Computed values

Formula & Space group & Method & Result \\
\hline
TaZn$_{3}$ & No. 221 & DFT (r2SCAN) & wavelength (dip in reflectance) 580 nm; reflectance (dip in reflectance) 37 % \\
GdIn$_{6}$La & No. 123 & DFT (r2SCAN) & states at the Fermi level 0.52 per eV per atom \\